{"formula": "rhombohedral Ge2Si3C5", "sg": "R3m", "xc": "DFT-PBEsol", "a-axis lattice constant [angstrom]": 3.139, "c lattice constant [angstrom]": 40.00, "ρ_calc [g/cm^3]": 4.227, "average nearest-neighbour interatomic distance [angstrom]": 1.793}
{"formula": "monoclinic Sn3GeSi2N8", "sg": "Pm", "case": "-2.4% biaxial strain in the (001) plane", "xc": "DFT-PBEsol", "a-axis lattice constant [angstrom]": 8.035, "unit cell dimension b [angstrom]": 3.100, "c lattice constant [angstrom]": 8.330, "ρ_calc [g/cm^3]": 5.439, "average nearest-neighbour interatomic distance [angstrom]": 1.833, "shortest bond length from Sn to its first coordination sphere [angstrom]": 1.981}
{"formula": "PbSiP2", "sg": "R3m", "case": "at 2 GPa", "xc": "rev-vdW-DF2", "a-axis lattice constant [angstrom]": 3.705, "c lattice constant [angstrom]": 24.84, "ρ_calc [g/cm^3]": 5.013, "average nearest-neighbour interatomic distance [angstrom]": 2.343, "shortest bond length from Si to its first coordination sphere [angstrom]": 2.200, "distance from silicon to the furthest atom in its first coordination sphere [angstrom]": 2.338}
{"formula": "Cs2AuInBr6", "sg": "Fm-3m", "case": "at 1.5 GPa", "xc": "DFT-PBEsol", "a-axis lattice constant [angstrom]": 10.76, "ρ_calc [g/cm^3]": 5.630, "average nearest-neighbour interatomic distance [angstrom]": 2.914}
{"formula": "monoclinic Pt3Ni3Ge2Si", "sg": "Pm", "case": "-4.5% biaxial strain in the (001) plane", "xc": "DFT-PBEsol", "a-axis lattice constant [angstrom]": 5.959, "unit cell dimension b [angstrom]": 3.317, "c lattice constant [angstrom]": 6.527, "ρ_calc [g/cm^3]": 13.43, "average nearest-neighbour interatomic distance [angstrom]": 2.324, "shortest bond length from Ge to its first coordination sphere [angstrom]": 2.264}
{"formula": "rhombohedral GeBi2S2Te2", "sg": "R3m", "case": "at 1.5 GPa", "xc": "rVV10", "a-axis lattice constant [angstrom]": 4.163, "c lattice constant [angstrom]": 39.12, "ρ_calc [g/cm^3]": 6.871, "average nearest-neighbour interatomic distance [angstrom]": 2.877}
{"formula": "tetragonal HfO2", "sg": "P42/nmc", "case": "+1.5% biaxial strain in the (001) plane", "experiment": "unstrained HfO2 (phase not stated): density 10.2 g/cm³", "xc": "DFT-PBEsol", "a-axis lattice constant [angstrom]": 3.605, "c lattice constant [angstrom]": 5.102, "ρ_calc [g/cm^3]": 10.54, "average nearest-neighbour interatomic distance [angstrom]": 2.072, "shortest bond length from O to its first coordination sphere [angstrom]": 2.072, "distance from oxygen to the furthest atom in its first coordination sphere [angstrom]": 2.600}
{"formula": "tetragonal CaTi2Pb2", "sg": "P4/nmm", "case": "at 4 GPa", "xc": "DFT-PBEsol", "a-axis lattice constant [angstrom]": 4.321, "c lattice constant [angstrom]": 12.70, "ρ_calc [g/cm^3]": 7.705, "average nearest-neighbour interatomic distance [angstrom]": 2.858, "shortest bond length from Ti to its first coordination sphere [angstrom]": 2.675, "distance from titanium to the furthest atom in its first coordination sphere [angstrom]": 3.055}
{"formula": "hexagonal Ti6AlSiC4", "sg": "P-6m2", "case": "at 8 GPa", "experiment": "Ti3Si0.5Al0.5C2 (alloy, P63/mmc) at ambient pressure: density 4.35 g/cm³ (polycrystal, 298 K)", "xc": "DFT-PBE", "a-axis lattice constant [angstrom]": 3.035, "c lattice constant [angstrom]": 17.90, "ρ_calc [g/cm^3]": 4.539, "average nearest-neighbour interatomic distance [angstrom]": 2.193, "shortest bond length from Ti to its first coordination sphere [angstrom]": 2.057, "distance from titanium to the furthest atom in its first coordination sphere [angstrom]": 2.175}
{"formula": "trigonal SiC", "sg": "P3m1", "experiment": "SiC (phase not stated): density 3.2 g/cm³ (fibre)", "xc": "DFT-PBEsol", "a-axis lattice constant [angstrom]": 3.082, "c lattice constant [angstrom]": 7.833, "ρ_calc [g/cm^3]": 3.101, "average nearest-neighbour interatomic distance [angstrom]": 1.796}
{"formula": "tetragonal Ba2TiSnO6", "sg": "P4mm", "case": "-1.5% uniaxial strain along [110]", "xc": "DFT-PBEsol", "a-axis lattice constant [angstrom]": 5.686, "c lattice constant [angstrom]": 4.156, "ρ_calc [g/cm^3]": 6.641, "average nearest-neighbour interatomic distance [angstrom]": 2.129, "shortest bond length from O to its first coordination sphere [angstrom]": 1.818, "distance from oxygen to the furthest atom in its first coordination sphere [angstrom]": 2.085}
{"formula": "Fe3CoPt3Ni5", "sg": "Pmmm", "xc": "DFT-PBEsol", "a-axis lattice constant [angstrom]": 3.635, "unit cell dimension b [angstrom]": 3.654, "c lattice constant [angstrom]": 10.79, "ρ_calc [g/cm^3]": 12.80, "average nearest-neighbour interatomic distance [angstrom]": 2.512, "shortest bond length from Pt to its first coordination sphere [angstrom]": 2.560}